amorphous InGaZnO$_4$, O atom (bonded to 2 Ga and 1 Zn; 2.53 Å from the defect) at interstitial H (charge -1; as H on metal; nearest metals Ga at 1.7 Å, Zn at 1.7 Å, Zn at 2.8 Å, Ga at 3.1 Å and Zn at 3.2 Å) by r2SCAN (remark: not checked against measurements; a learned potential made the glass; usually not the lowest form at this charge; without the cell's charged background, about 0.2 eV higher per unit of positive charge; with the core hole its sign may differ) → O 1s binding energy shift in the initial-state approximation, relative to the O mean in the pristine film -0.25 eV, O 1s binding energy shift without final-state effects, relative to the same atom in the absence of the defect -0.10 eV
amorphous In-Ga-Zn oxide (In:Ga:Zn = 5:1:6), O atom (bonded to 1 In, 1 Ga and 2 Zn; 3.44 Å from the defect) at an O vacancy (charge 0; the missing O was bonded to 2 In and 2 Zn; nearest metals In at 1.6 Å, Zn at 1.8 Å, Zn at 2.1 Å, In at 2.3 Å and Ga at 3.7 Å) by r2SCAN (remark: not checked against measurements; a learned potential made the glass; with the core hole its sign may differ) → O 1s binding energy shift in the initial-state approximation, relative to the O mean in the pristine film 0.68 eV, O 1s binding energy shift without final-state effects, relative to the same atom in the absence of the defect 0.14 eV
amorphous In-Ga-O with In:Ga = 1:1, O atom (bonded to 3 In and 1 Ga; to 3 In without the defect; 3.60 Å from the defect) at an O vacancy (charge 0; the missing O was bonded to 1 In and 2 Ga; nearest metals Ga at 1.6 Å, In at 2.2 Å, Ga at 3.1 Å, Ga at 3.7 Å and In at 3.8 Å) by r2SCAN (remark: not checked against measurements; a learned potential made the glass; with the core hole its sign may differ) → O 1s binding energy shift in the initial-state approximation, relative to the O mean in the pristine film 0.11 eV, O 1s binding energy shift without final-state effects, relative to the same atom in the absence of the defect -0.09 eV
a-InGaZnO (In:Ga:Zn = 3:1:1), O atom (bonded to 3 In and 1 Ga; 3.03 Å from the defect) at interstitial H (charge -1; as H on metal; nearest metals In at 1.8 Å, Zn at 1.9 Å, Ga at 2.7 Å, In at 2.9 Å and In at 3.3 Å) by r2SCAN (remark: not checked against measurements; a learned potential made the glass; usually not the lowest form at this charge; without the cell's charged background, about 0.2 eV higher per unit of positive charge; with the core hole its sign may differ) → O 1s binding energy shift in the initial-state approximation, relative to the O mean in the pristine film 0.04 eV, O 1s binding energy shift without final-state effects, relative to the same atom in the absence of the defect -0.22 eV